Simulation summary

| crystal | theory | remark | adatom–surface atom exchange barrier, Eex [eV] |
|---|---|---|---|
| isolated Co adatom on Cu(100) with 25% Ru in the top layer | r2SCAN+rVV10 | not checked against measurements; the slab's magnetism may be an artefact; the added element's arrangement is assumed | 0.829 |